Calculated properties

formula & case & method & remark & result \\
\hline
H-terminated Si(100)-(2×1) (one H per dimer atom) & etch step H2O2(g) → OH (on the site's neighbour Si) + OH (on the site's own Si), with the surface's Si-Si parted (the first reaction of H2O2 near the Si-O back bond of (*O)2(*SiH)SiH; O inserted in two of its back bonds), simulation cell of 1.18 nm² & rev-vdW-DF2//r²SCAN+rVV10 & not checked against measurements & initial-state adsorption energy E$_{ad}$ (negative for binding) -0.30 eV; reaction energy ΔE$_{r}$ (product relative to isolated reactants) -5.69 eV \\
amorphous SiO2 with 4.1 OH per nm² & etch step (*O)3SiF + HCl(g) → (*O)2SiClF + *OH (HCl breaking the Si-O back bond), at a site where one Si atom starts bonded to F at 1.58, O at 1.60, O at 1.61, O at 1.63 Å, 1.45 nm² cell & ωB97M-V//r²SCAN+rVV10 with a CCSD(T) cluster correction & not checked against measurements; one patch of a glass that a learned potential made; one site of one small amorphous model; the reference surface relaxed to a lower form; the surface is metastable, as it has a lower form & binding energy of the reactant on the surface before reaction (negative if bound) -0.26 eV; ΔE from the separated reactants to the product -0.62 eV \\
unrelaxed (coherent) Si$_{0.5}$Ge$_{0.5}$(001)-(2×1) layer with the in-plane lattice of Si, −2.0% strain, H-terminated surface & reaction BH3(g) + H* → BH2* + H2(g) (exchange with a surface group; the two bonds swap partners) at a surface Si atom, A = 2.36 nm² per surface cell & ωB97M-V//r²SCAN+rVV10 & not checked against measurements; one random arrangement of the alloy & pre-reaction adsorption energy, negative when bound -0.62 eV \\
clean ZnO(10$\bar{1}$0) (wurtzite) & reaction SiMe3(NMe2) → SiMe3* + NMe2* (dissociative adsorption), A = 1.34 nm² per surface cell & RPBE//r²SCAN+rVV10 & not checked against measurements & pre-reaction adsorption energy, negative when bound -0.13 eV; best-site reaction energy, separated reactants to product (best of the sites found) 0.19 eV \\
amorphous Al2O3 with 7.2 OH per nm² & etch step HBr(g) → Br (held as an anion, near the surface but with no covalent bond to it) + H (on 1 OH) (HBr splitting its H-Br bond, starting over Al and O), 1.11 nm² cell & ωB97M-V//r²SCAN+rVV10 & not checked against measurements; one patch of a glass that a learned potential made; the surface is metastable, as it has a lower form & binding energy of the reactant on the surface before reaction (negative if bound) -0.44 eV; ΔE from the separated reactants to the product -0.46 eV; E(lowest product found) − E(separated reactants) for the same dissociation (product bonding may differ from the equation) -1.12 eV \\
otherwise H-covered 4H-SiC(0001) with bilayer steps & reaction SiCl2(g) → SiCl2* (addition to dangling bonds; one Si atom bonds to the bare site) at a bare C atom at a step's edge, a neighbouring C bears H, 2.62 nm² cell & rev-vdW-DF2//r²SCAN+rVV10 & not checked against measurements & pre-reaction adsorption energy, negative when bound -0.36 eV; ΔE$_{rxn}$ from the separated reactants to the product -1.53 eV \\
pristine anatase TiO$_{2}$(001) & etch step CH3Cl(g) → CH3 (on 1 O) + Cl (on 1 Ti) (CH3Cl breaking its C-Cl bond), surface area of 1.28 nm² per cell & r²SCAN+rVV10 & not checked against measurements & binding energy of the reactant on the surface before reaction (negative if bound) -0.62 eV; ΔE from the separated reactants to the product -1.49 eV \\
Ge(100)-(2×1), with one Br on each dimer atom & etch step (*Ge)2(*GeBr)GeBr + HBr(g) → (*Ge)(*GeBr)GeBr2 + *GeH (HBr breaking the Ge-Ge back bond), 1.28 nm² cell & r²SCAN+rVV10 & not checked against measurements & initial-state adsorption energy E$_{ad}$ (negative for binding) -0.21 eV; reaction energy ΔE$_{r}$ (product relative to isolated reactants) 0.47 eV \\
clean m-WO$_{3}$(001) & etch step CH3Cl(g) → CH3 (on 1 O) + Cl (on 1 W) (CH3Cl breaking its C-Cl bond), surface area of 1.08 nm² per cell & RPBE//r²SCAN+rVV10 & not checked against measurements & binding energy of the reactant on the surface before reaction (negative if bound) 0.17 eV; ΔE from the separated reactants to the product 0.74 eV \\
clean Ru(0001) & reaction SiCl4 → SiCl3* + Cl* (dissociative adsorption), A = 1.01 nm² per surface cell & RPBE//r²SCAN+rVV10 & not checked against measurements & pre-reaction adsorption energy, negative when bound 0.81 eV; best-site reaction energy, separated reactants to product (best of the sites found) -1.35 eV \\
β-Si3N4(0001) with 6.0 NH2 and 6.0 NH per nm² & etch step (*N)Si(OH)3 + HF(g) → *NH + SiF(OH)3(g) (HF breaking the last Si-N back bond; once the site has reacted with 2 H2O), 1.50 nm² cell & HSE06-D3(BJ)//r²SCAN+rVV10 & not checked against measurements & binding energy of the reactant on the surface before reaction (negative if bound) -0.84 eV; overall reaction energy, separated reactants to separated products -0.41 eV; reaction energy with products still adsorbed, relative to the separated reactants -1.70 eV; desorption energy (E$_{des}$) of the gas-phase product 1.29 eV \\
hydroxylated ZrO$_{2}$ (monoclinic) (001), 7.5 bridging OH/nm^2 & reaction O-H* + SiMe3(NMe2) → O-SiMe3* + HNMe2 (first ligand exchange), A = 1.07 nm² per surface cell & HSE06-D3(BJ)//r²SCAN+rVV10 & not checked against measurements & pre-reaction adsorption energy, negative when bound -1.06 eV; reaction energy ΔE, separated reactants → separated products -1.18 eV; energy change from separated reactants to products still adsorbed on the surface -1.64 eV; E$_{des}$ of the gaseous product 0.46 eV \\
GaN(0001)-(2×2)-Ga_ad, clean surface & reaction N2H4(g) → NH2* + NH2* (dissociative adsorption; NH2 goes to the Ga rest atom and NH2 to the Ga adatom) at an adatom and the nearest rest atom (bare Ga and bare Ga), A = 1.05 nm² per surface cell & rev-vdW-DF2//r²SCAN+rVV10 & not checked against measurements & pre-reaction adsorption energy, negative when bound -1.64 eV; ΔE$_{rxn}$ from the separated reactants to the product -3.48 eV \\